Bi₂O₂S (bismuth oxysulfide) in No. 58, (100) surface, 5.7 Å film / HSE06 / ⟨dNN⟩: 2.263 Å / height difference between the highest and lowest nuclei in the film: 6.120 Å / shortest interatomic distance: 2.100 Å
(001)-oriented YCo₄Sn₂Ge₄ surface in No. 121, 12.5 Å film / LDA (remark: doubtful: it includes the strain energy of another functional's geometry) / surface energy γ: 1.5 J m⁻²
(101)-oriented V₈Sn surface in No. 139, 5.8 Å film / HISS (remark: doubtful: it includes the strain energy of another functional's geometry) / surface energy γ: 2.3 J m⁻²
Y2Ge3N4O3 in P-421m / PBEsol (remark: without LO-TO splitting) / maximum zone-center phonon frequency (no LO-TO splitting): 891 cm⁻¹
SrAl₂Te₄ in No. 125 / BLYP / harmonic mean of the directional hole effective masses: 0.578 m_0
Ba₃Pt₃Ga in No. 2 / BEEF-vdW / density of states within about 0.4 eV of the Fermi energy: 0.456 states/eV per atom
Hf3ZrRh2 in P4mm, Nb substituting for Zr, 1 in 4 / HSE06 / density of states within about 0.4 eV of the Fermi energy: 0.524 states/eV per atom
In₂Al₄N₃P₃ in No. 1 / HSE06 / density of states within about 0.4 eV of the Fermi energy: 0.062 states/eV per atom
Zr2PtSi2 in C2/m, Ti substituting for Zr, 1 in 14 / r2SCAN / ΔE_sub: 0.7 eV
GdAl₂Si₂ in No. 164, Ca substituting for Gd (Ca_Gd), 1 in 6 / HSE06 / density of states within about 0.4 eV of the Fermi energy: 0.248 states/eV per atom / spin polarisation of the electronic states near the Fermi level: 11.90 % / cell spin magnetic moment: 35.98 μ_B / largest atomic spin magnetic moment: 7.140 μ_B
(0001)-oriented In₂Te surface in No. 164, 5.5 Å film / r2SCAN+SOC / E_vac − E_CBM: 3.5 eV
Cs2SCl4Br2 in I4/mmm / PBEsol / average electron effective mass: 0.52 m_0
HfPd₂Ag in No. 123, neutral vacancy on the Ag sublattice (V_Ag), 32-atom cell / r2SCAN / density of states within about 0.4 eV of the Fermi energy: 0.343 states/eV per atom
TiNi5Si in P4/mmm, Fe substituting for Ni (12-fold site), 1 in 20 / r2SCAN+rVV10 / ΔE_sub: 1.1 eV
Ge₇Si₅ in No. 6, neutral vacancy on the Si sublattice (V_Si) (site 4 of 5), 24-atom cell, Ge-rich / PBEsol / formation enthalpy: 2.3 eV
Ti₄V₂C₃N₃ in No. 156, neutral native C interstitial (Cᵢ), 48-atom cell / GAM / density of states within about 0.4 eV of the Fermi energy: 0.437 states/eV per atom